Calculations on N on O's site next to Ta on Zr's site in monoclinic ZrO2 in P21/c (charge -1, spin 1/2, on the O site with 4 Zr at a mean 2.21 Å, about C1 symmetry, nucleus: Zr with 7 O at 2.05 to 2.29 Å, 3.48 Å from the atom with the most spin) with PBEsol on HSE06 geometries (remark: hardly checked against measurements for such a metal; the isotropic part is numerically unsure by about 3 MHz; the isotropic part lacks core polarization) yield an isotropic component of the ⁹¹Zr hyperfine tensor of -8.74 MHz.
With HSE, we obtain for sulfur at the nitrogen position neighboring zirconium at the aluminum position in wurtzite aluminum nitride in P63mc, no. 186 (charge 0, spin 1, about C3v symmetry, nucleus: Zr with 4 N at 2.12 to 2.46 Å and 1 S at 2.43 Å, part of the defect and with the most spin) (remark: hardly checked against measurements for such a metal; much of the isotropic part may be the PAW potential's error; the isotropic part is numerically unsure by about 3 MHz; the orbital term is left out, and may be large; the isotropic part lacks core polarization) an isotropic component of the ⁹¹Zr hyperfine tensor of 69.1 MHz.
Calculations on lanthanum at the zirconium position neighboring hydrogen at an interstitial site in HZO (HfZrO4) in Pc, no. 7 (polar orthorhombic phase, Hf and Zr in alternate (001) planes, charge -1, spin 1/2, about C1 symmetry, nucleus: Zr with 7 O at 2.12 to 2.38 Å and 1 H at 2.43 Å, with the most spin) with HSE (remark: hardly checked against measurements for such a metal; this charge is never the stable one; much of the isotropic part may be the PAW potential's error; the isotropic part is numerically unsure by about 3 MHz; the orbital term is left out, and may be large; the isotropic part lacks core polarization) yield an isotropic component of the ⁹¹Zr hyperfine tensor of 80.8 MHz.
With DD-PBE0 on HSE06 geometries, we obtain for zirconium at the hafnium position in o-hafnia in Pca21, no. 29 (charge -1, spin 1/2, about C1 symmetry, nucleus: Zr with 7 O at 2.10 to 2.29 Å, part of the defect and with the most spin) (remark: hardly checked against measurements for such a metal; much of the isotropic part may be the PAW potential's error; the isotropic part is numerically unsure by about 3 MHz; the electron may be partly the host's own; the orbital term is left out, and may be large; the isotropic part lacks core polarization) an isotropic component of the ⁹¹Zr hyperfine tensor of 84.4 MHz.
With PBEsol on HSE06 geometries, we obtain for lanthanum at the zirconium position neighboring an oxygen-site vacancy in zirconium silicate (ZrSiO4) in I41/amd, no. 141 (charge 0, spin 1/2, about Cs symmetry, nucleus: Zr with 8 O at 2.10 to 2.28 Å, 3.64 Å from the atom with the most spin) (remark: this charge is never the stable one; the isotropic part is numerically unsure by about 3 MHz; the isotropic part lacks core polarization) an isotropic component of the ⁹¹Zr hyperfine tensor of -17.0 MHz.